Simulation summary

When C₆H₈Cl₄Hg₂N₂ (P-1) is calculated with PET-MAD-S 1.6+D3(BJ) (machine-learned potential), the bulk elastic modulus is 13 GPa.
We ran SevenNet-0 (machine-learned potential) on In₂AlAs₃ (Cm) and found that its lowest optical phonon frequency at Γ (imaginary shown as negative) is 47.96 cm-1.
We ran r2SCAN meta-GGA on GdLa₂O₄Cl (P4/mmm) and found that its ΔHf is -3.58 eV/atom.
We ran DFT (PBEsol) on Mg₂Cd₆S₅Se₃ (P3m1) and found that its hole conductivity effective mass (directional harmonic mean) is 0.366 m0.
We ran r2SCAN meta-GGA on Ag₂ZnGa₂S₅ (Cm) and found that its crystal density is 4.579 g/cm³, its mean distance to the closest neighbouring atom is 2.323 Å, its cell length a is 20.08 Å, its lattice parameter b is 3.773 Å, its cell parameter along the c axis is 5.807 Å and its lattice parameter β (conventional cell) is 106.8 degrees.
We ran r2SCAN+D3(BJ) on VS2H (R3m) (+3% uniaxial strain along [1-100]) and found that its computed lowest direct bandgap is 2.037 eV.
When MoRu₂Al₆ (Fmmm) (under biaxial strain of -1% in the (001) plane) is calculated with DFT (PBEsol), the DOS within ~0.2 eV of EF is 0.681 states/eV per atom, the strain energy Es is 2.821 meV/atom and the average of the two in-plane principal stresses (tension taken as positive) is -3.236 GPa.
We ran HSE06 hybrid DFT on Al₂TeO₆ (P-31m) and found that its computed lowest direct bandgap is 3.760 eV.
We ran SevenNet-0 (machine-learned potential) on InScN₂ (P3m1) and found that its bulk elastic modulus is 149 GPa.
When TiCoRhSi (Cmmm) (under an applied pressure of 5 GPa) is calculated with r2SCAN meta-GGA, the volume per atom is 12.3 Å3/atom.
We ran HSE06 hybrid DFT on LiVPtZn (F-43m) (in the LiNbPtZn lattice) (remark: doubtful: a missing or small moment may come from starting with too little spin, or none) and found that its bulk elastic modulus is 100 GPa.
We ran DFT (PBEsol) on Cs₃RbOBr₂ (Immm) and found that its bulk elastic modulus is 13 GPa.
When MgTaRu2 (P4/mmm) is calculated with WC, the optical reflectivity at a wavelength of 589 nm is 54.67 %, the index of refraction n for 589 nm light is 4.450, the 589 nm extinction coefficient is 3.093, the index of refraction n for 193 nm light is 1.337 and the 193 nm extinction coefficient is 2.635.
When Zr₂InN MAX phase is calculated with r2SCAN meta-GGA, the cell length a is 3.293 Å, the cell parameter along the c axis is 14.89 Å, the crystal density is 7.391 g/cm³, the mean distance to the closest neighbouring atom is 2.486 Å, the shortest bond length from N to its first coordination sphere is 2.274 Å and the maximum first-shell bond length around nitrogen is 2.274 Å. As measured, it has a = 3.27, c = 14.83 Å (MAX phase) and a density of 7.53 g/cm³ (hexagonal, X-ray density).
We ran PET-OMat-S (machine-learned potential) on CuInSn (F-43m) and found that its bulk elastic modulus is 63 GPa.
We ran PBEsol+DMFT on Mn₂ZnGa (P4/mmm) and found that its long-time d-shell moment in the paramagnet (maximum over sites) is 2.714 Bohr magnetons and its instantaneous d-shell moment (maximum over sites) is 3.071 Bohr magnetons.